r²SCAN run on MgIr₂Al (P4/mmm) finished: ΔEf = -0.8 eV atom⁻¹
r2SCAN+rVV10 run on C₇H₁₅NO₄ (P2₁) finished: ΔEf = -0.4 eV atom⁻¹
r²SCAN run on Y₂PtAl₆ (P3̄m1) finished: ΔEf = -0.7 eV atom⁻¹
r2SCAN+rVV10 run on C13H15N3O2 (P21/m) finished: ΔEf = -0.1 eV atom⁻¹
r2SCAN+U+rVV10 run on Np₂VCl₈ (C2/m) finished: ΔEf = -2.2 eV atom⁻¹
r2SCAN+rVV10 run on Au(HF₂)F₄ (C2) finished: ΔEf = -1.2 eV atom⁻¹
r²SCAN run on Ca₈Ir₂Ga (C2/m) finished: ΔEf = -0.3 eV atom⁻¹
r²SCAN run on Y₄ScZn₅ (P4/mmm) finished: ΔEf = -0.4 eV atom⁻¹